Crystal  Space group  System  Theory  Remark  Result
Hf₀.₅Zr₀.₅O₂ on SiO₂/Si(001)  -  O atom (bonded to 1 Zr at 2.07 Å and 2 Hf at 2.17 to 2.19 Å; 4.1 Å from the defect's centre; 4.3 Å into the amorphous Hf0.5Zr0.5O2 from the SiO2/Hf0.5Zr0.5O2 interface nearest the channel's upper face) at interstitial H (charge -1; 4.7 Å into the amorphous Hf0.5Zr0.5O2 from the SiO2/Hf0.5Zr0.5O2 interface nearest the channel's lower face) in a stack  PBEsol ΔSCF on HSE06 geometries  atoms' shifts narrowly missed their lab check; one small model of the interface; includes this model's interface dipole  core-level O 1s binding-energy shift (relative to the mean line inside the amorphous SiO2 on the channel's upper face without the defect) -1.78 eV; initial-state part of the O 1s shift (relative to the mean line inside the amorphous SiO2 on the channel's upper face without the defect) -0.31 eV; final-state (screening) part of the O 1s shift (relative to the mean line inside the amorphous SiO2 on the channel's upper face without the defect) -1.47 eV
HfO2 on Si(001)  -  O atom (bonded to 1 H at 0.96 Å and 2 Hf at 2.11 to 2.19 Å; bonded to the added H; 2.3 Å into the amorphous HfO2 from the interface) at an O vacancy with added 2 H (charge +2; 1.4 Å into the amorphous HfO2 from the interface) in a stack  HSE06 ΔSCF  atoms' shifts narrowly missed their lab check; one small model of the interface; the passivant doesn't stay bonded at the defect  core-level O 1s binding-energy shift (relative to the same atom without the defect) 2.67 eV
Cl-terminated Si(100)-(2×1) (one Cl per dimer atom)  -  O atom (bonded to 2 Si of the surface) of reacted SOCl2 (split into Cl2S (with no bond to the surface) and O (on Si)), coverage 0.85 per nm²  HSE06 ΔSCF on r2SCAN+rVV10 geometries  not checked against measurements; other products may be lower  core-level O 1s binding-energy shift (relative to O bonded to S in gaseous SOCl2) -2.07 eV
amorphous InGaZnO4 of low density (5.24 g/cm³)  -  O atom (of those within 4 Å) whose 1s level changes most at an O vacancy (charge 0)  HSE06 ΔSCF on r2SCAN geometries  not checked against measurements; a learned potential made the glass; some sites aren't minima in HSE06; some sites include a lasting rearrangement of the glass  core-level O 1s binding-energy shift (relative to its element's mean in the defect-free film, mean over 33 sites) 0.05 eV; core-level O 1s binding-energy shift (relative to its element's mean in the defect-free film, lowest of 33 sites) -0.81 eV; core-level O 1s binding-energy shift (relative to its element's mean in the defect-free film, highest of 33 sites) 0.95 eV; scatter (1σ) of the core-level O 1s binding-energy shift (over 33 sites) 0.46 eV
amorphous phase of In-Ga-Zn-O with 5:1:3 cation stoichiometry  -  O atom (neighbours Zn at 2.01 Å (which has 4 O), In at 2.09 Å (5 O), Zn at 2.15 Å (5 O), In at 2.15 Å (5 O); 2.88 Å from the defect) at interstitial H (charge -1; as H on metal; nearest metals In at 1.8 Å, In at 1.9 Å, Zn at 2.8 Å, Ga at 2.9 Å and Zn at 3.2 Å)  HSE06 ΔSCF on r2SCAN geometries  not checked against measurements; a learned potential made the glass; usually not the lowest form at this charge; without the cell's charged background, about 0.2 eV higher per unit of positive charge  core-level O 1s binding-energy shift (relative to its element's mean in the defect-free film) -0.39 eV
bilayer of a-Al₂O₃ on top of a-In₃GaZn₂O₈  -  O atom (bonded to 1 Ga at 1.91 Å, 1 Zn at 1.94 Å and 1 In at 2.24 Å; 3.0 Å from the defect's centre; 2.6 Å into the amorphous In3GaZn2O8 from the interface) at an O vacancy with added N (charge +1; 0.1 Å into the amorphous In3GaZn2O8 from the interface) in a stack  HSE06 ΔSCF  atoms' shifts narrowly missed their lab check; one small model of the interface  core-level O 1s binding-energy shift (relative to the same atom without the defect) 0.23 eV
bare h-La₂O₃(0001)  -  surface O atom (bonded to H and 3 La; 0.5 Å above the adsorbate-free surface's top heavy atom) beside reacted HF (split into F (on La) and H (on O)), coverage 0.83 per nm²  r2SCAN ΔSCF on r2SCAN+rVV10 geometries  its lab check passed, but had no case like this; the substrate's O line converged slowly; other products may be lower; a little less sure, as it converged slowly  core-level O 1s binding-energy shift (relative to the substrate's own line) 2.73 eV; final-state (screening) part of the O 1s shift (relative to the substrate's own line) 1.41 eV
zircon-type O₄SiZr  -  hydrogen–vacancy complex (Hᵢ–V_Zr), charge -3, atom: O with 1 Si at 1.59 Å and 1 Zr at 2.06 Å, 2.2 Å from the defect  PBEsol ΔSCF on r2SCAN geometries  such values missed their lab check  core-level O 1s binding-energy shift (relative to the perfect crystal) -1.94 eV
amorphous phase of In-Ga-Zn-O with 1:1:4 cation stoichiometry  -  random atom, defect-free  LAK ΔSCF on r2SCAN geometries  not checked against measurements; a learned potential made the glass  core-level O 1s binding-energy shift (relative to its element's mean in the defect-free film, mean over the 3 sites where it's bonded to 1 In, 2 Ga and 1 Zn) 0.30 eV; core-level O 1s binding-energy shift (relative to its element's mean in the defect-free film, mean over the 6 sites where it's bonded to 1 In, 1 Ga and 1 Zn) -0.06 eV; core-level O 1s binding-energy shift (relative to its element's mean in the defect-free film, mean over the 4 sites where it's bonded to 1 In, 1 Ga and 2 Zn) 0.17 eV; core-level Zn 2p binding-energy shift (relative to its element's mean in the defect-free film, mean over 12 sites) 0.00 eV
monoclinic ZrO2  P21/c  Nb on Zr's site next to Y on Zr's site, charge 0, atom: O with 1 Nb at 1.89 Å, 1 Zr at 2.20 Å and 1 Y at 2.24 Å, 1.9 Å from the defect  PBEsol ΔSCF on r2SCAN geometries  such values missed their lab check  core-level O 1s binding-energy shift (relative to the same site in the perfect crystal) 0.16 eV; core-level O 1s binding-energy shift (relative to the mean over O's sites in the perfect crystal) -0.06 eV
amorphous In-Ga-O with In:Ga = 3:1  -  O atom (of a hydroxyl; neighbours Ga at 1.88 Å (which has 5 O), In at 2.16 Å (6 O), In at 2.63 Å (6 O); H at 0.991 Å; 0.99 Å from the defect) at interstitial H (charge -1; as a hydroxyl; nearest metals Ga at 2.3 Å, Ga at 2.4 Å, In at 2.8 Å, In at 3.0 Å and In at 3.1 Å)  r2SCAN ΔSCF  a learned potential made the glass; it may ionize in a larger cell; metals trap two of the electrons, and in HSE06 such forms are almost never as stable as charge +1; without the cell's charged background, about 0.2 eV higher per unit of positive charge  core-level O 1s binding-energy shift (relative to its element's mean in the defect-free film) 1.02 eV
bilayer of a-HfO₂ on top of a-In₃GaZn₂O₈  -  O atom (bonded to 1 H at 1.01 Å, 2 Hf at 2.27 to 2.33 Å and 1 In at 2.36 Å; bonded to the added H; 0.5 Å into the amorphous HfO2 from the interface) at an O vacancy with added 2 H (charge +4; at the interface) in a stack  PBEsol ΔSCF on HSE06 geometries  atoms' shifts narrowly missed their lab check; one small model of the interface; includes a wider rearrangement of the stack; the passivant doesn't stay bonded at the defect  core-level O 1s binding-energy shift (relative to the same atom without the defect) 1.75 eV; initial-state part of the O 1s shift (relative to the same atom without the defect) 1.35 eV; final-state (screening) part of the O 1s shift (relative to the same atom without the defect) 0.40 eV
hydroxylated monoclinic HfO2(001), with 7.6 bridging OH per nm²  -  O atom (in C9H21O3Ti; bonded to C and Ti; one of 2 alike) of the adsorbed product of the step O-H* + Ti(OiPr)4 → O-Ti(OiPr)3* + iPrOH, coverage 0.95 per nm²  PBEsol ΔSCF on r2SCAN+rVV10 geometries  not checked against measurements; the product may have lower forms  core-level O 1s binding-energy shift (relative to O bonded to C and Ti in gaseous Ti(OiPr)4) -0.46 eV
MgO  -  scandium-on-magnesium substitution, charge +1, atom: O with 1 Sc at 2.10 Å and 5 Mg at 2.12 to 2.14 Å, 2.1 Å from the defect  r2SCAN ΔSCF  such values missed their lab check  core-level O 1s binding-energy shift (relative to the perfect crystal) 0.68 eV; initial-state part of the O 1s shift (relative to the perfect crystal) 0.90 eV; final-state (screening) part of the O 1s shift (relative to the perfect crystal) -0.22 eV
amorphous In-Ga-O with In:Ga = 1:5  -  O atom (neighbours Ga at 1.81 Å (which has 4 O), Ga at 1.91 Å (4 O), Ga at 2.01 Å (6 O); 3.63 Å from the defect) at an O vacancy (charge 0; the missing O was bonded to 3 Ga; nearest metals Ga at 1.4 Å, Ga at 1.8 Å, Ga at 2.2 Å, Ga at 3.4 Å and Ga at 3.4 Å)  HSE06 ΔSCF on r2SCAN geometries  not checked against measurements; a learned potential made the glass  core-level O 1s binding-energy shift (relative to its element's mean in the defect-free film) 0.15 eV
SiO₂/4H-SiC(11̄00)  -  O atom (bonded to 1 C at 1.43 Å and 2 Si at 1.76 to 1.78 Å; 2.0 Å from the defect's centre; 0.7 Å into the amorphous SiO2 from the interface) at a Si dangling bond (backed by three C) with added H (charge +1; spin moment 1 μB; 0.5 Å into the amorphous SiO2 from the interface) in a stack  HSE06 ΔSCF  atoms' shifts narrowly missed their lab check; one small model of the interface; the mean of any spin-split line; the defect has rebonded away from its first site  core-level O 1s binding-energy shift (relative to the same atom without the defect) 3.34 eV